Task: estimate the HSE result for Sn on Ga's site next to a vacancy of Ga in wurtzite GaN (P63mc) (charge +1, spin 3/2, about Cs symmetry, nucleus: Ga with 4 N at 1.92 to 1.95 Å, 3.91 Å from the atom with the most spin, mean of 2 alike) (remark: the ground state is unsure).
Answer: ⁶⁹Ga quadrupole coupling constant -14.2 MHz, asymmetry parameter of the electric-field-gradient (EFG) tensor 0.33, Voronoi atomic spin population ρ -0.005 electrons, l = 0 projected spin population in the atom's PAW sphere -0.006 electrons, p-orbital spin population in the atom's PAW sphere -0.011 electrons and d-projected spin magnetization within the atom's PAW sphere 0.009 electrons

Task: estimate the PBEsol on HSE06 geometries result for the Si_{Ga}–Ca_{Ga} pair in beta-gallia (charge +1, spin 1/2, on the Ga site with 4 O at a mean 1.84 Å and the Ga site with 6 O at a mean 2.00 Å, about C1 symmetry, nucleus: Ga with 4 O at 1.83 to 1.87 Å, 4.28 Å from the atom with the most spin).
Answer: ⁶⁹Ga quadrupole coupling constant 17.7 MHz and Voronoi atomic spin population ρ 0.001 electrons

Task: estimate the r2SCAN on HSE06 geometries result for the W_{Hf}–Ga_{Hf} pair in HZO (HfZrO4) (Pc) (polar orthorhombic phase, Hf and Zr in alternate (001) planes, charge -1, spin 1, about C1 symmetry, nucleus: Ga with 5 O at 1.94 to 2.09 Å, part of the defect, 3.65 Å from the atom with the most spin).
Answer: ⁶⁹Ga quadrupole coupling constant 8.84 MHz and Voronoi atomic spin population ρ 0.007 electrons

Q: What does DD-PBE0 on HSE06 geometries give for the V_{Al}–Ga_{Al} pair in α-aluminium oxide (R-3c) (charge -1, spin 1, about C1 symmetry, nucleus: Ga with 6 O at 1.81 to 2.19 Å, part of the defect, 6.56 Å from the atom with the most spin)?
A: The ⁶⁹Ga quadrupole coupling constant is -18.5 MHz and the Voronoi atomic spin population ρ is 0.000 electrons.